First-principles data

According to r2SCAN, calcium metatantalate (Fm-3m, #225) has a Poisson's ratio (Hill average) of 0.276, a longitudinal speed of sound in a polycrystal of 7.493 km/s, a transverse speed of sound in a polycrystal of 4.167 km/s and an elastic Debye temperature of 579.3 K.
At the PBE level, trinickel silicide (Pm-3m, #221) shows a Poisson's ratio (Hill average) of 0.288, a longitudinal speed of sound in a polycrystal of 6.703 km/s, a transverse speed of sound in a polycrystal of 3.658 km/s and an elastic Debye temperature of 550.0 K.
At the r2SCAN level, cubic ScLaO3 shows a Poisson's ratio (Hill average) of 0.262, a longitudinal speed of sound in a polycrystal of 7.221 km/s, a transverse speed of sound in a polycrystal of 4.100 km/s and an elastic Debye temperature of 572.3 K.
At the PBEsol level, B1 indium(III) nitride (keeping the HfN lattice) shows a Poisson's ratio (Hill average) of 0.288, a longitudinal speed of sound in a polycrystal of 7.079 km/s, a transverse speed of sound in a polycrystal of 3.860 km/s and an elastic Debye temperature of 570.9 K. Experiment gives unstrained InN (wurtzite, P63mc) a Debye temperature of 660 K (calorimetric, calorimetry).